DFT results

- P diffusion in fcc Ir along the Σ3 (111) symmetric tilt grain boundary with tilt axis [1-10]: RPBE (remark: the same calculation in r2SCAN missed its lab check) diffusion activation energy along [1-10], including any defect formation 1.81 eV, diffusion activation energy along [11-2], including any defect formation 1.81 eV, activation energy difference relative to bulk diffusion, along the easiest direction -0.25 eV, activation energy in the easiest direction minus the bulk value, plus the segregation energy -0.43 eV
- Ir interstitial in hydrogenated amorphous silicon carbonitride (a-SiCN:H, 21 at.% H), q = +1, cell-to-cell mean: DFT (r2SCAN) (remark: the glass is a bond-switching model; the guest binds to a flaw of the glass in some cells) q_Bader(Ir) at the starting point of migration -1.12 e, total magnetic moment in the initial state of migration 0.0 Bohr magnetons, closest-atom distance from Ir at the starting site for migration 1.58 Å, E_strain(IS) of the amorphous host, migration 5.93 eV